DFT results

InGaAlSb3 (space group Imm2) was studied in PET-OMat-S (machine-learned potential), where its elastic Debye temperature equals 224.5 K. PbGeCSi (space group R3m) was studied in SevenNet-l3i5 (machine-learned potential), where its shear modulus (Hill average) equals 18.49 GPa, its Young's modulus (Hill average) equals 51.37 GPa, its elastic constant C11 equals 193.4 GPa, its elastic constant C12 equals 68.88 GPa, its elastic constant C13 equals 34.43 GPa and its elastic constant C33 equals 92.66 GPa. Fe4STe3 (space group Pmm2) (+1% biaxial strain in the (100) plane) was studied in BLYP (remark: doubtful: it relaxed to a cell whose proportions differ from the given one's by over 8%), where its volume equals 25.4 Å³ per atom. Within GFN1-xTB (tight binding), SiGe (space group Pmm2) ((001) in-plane biaxial strain of +2.4%, no out-of-plane cell relaxation) is found to have a lowest optical phonon at the zone centre (negative if imaginary) of 80.79 cm⁻¹. Within GFN1-xTB (tight binding), PdNi3Si4 (space group Pm) (uniaxially strained by +2% along [001]) (remark: doubtful: it relaxed to a cell whose proportions differ from the given one's by over 8%) is found to have an energy relative to the unstrained cell of 1.425 meV/atom and a uniaxial stress, positive in tension of 1.390 GPa. VMnB8 (space group P2/m) was studied in DFT (PBE), where its energy of formation equals -0.32 eV per atom. Within MACE-MPA-0 (machine-learned potential), Mn6AgNi (space group P4/mmm) (remark: without LO-TO splitting) is found to have a top optical phonon of 239 cm⁻¹. NiAs-type nickel sulphide ((0001) in-plane biaxial strain of +1%) was studied in MACE-MPA-0 (machine-learned potential), where its energy relative to the unstrained cell equals 1.638 meV/atom and its mean in-plane stress, positive in tension equals 1.938 GPa.